Computed values

| formula | symmetry | case | functional | remark | low-field Hall coefficient R0 at T = 295 K [×10⁻¹⁰ m³/C] |
|---|---|---|---|---|---|
| LiPdAl2 | Fm-3m | r2SCAN structure | HSE06 + Boltzmann transport with a constant relaxation time | the same calculation in r2SCAN missed its lab check on Hall coefficients for a constant mean free path | 1.63 |